Simulation summary

ordered Nb2W0.5Mo0.5 (Cmmm) | r2SCAN | C44: 30.4 GPa | C55: 89.0 GPa | C66: 30.0 GPa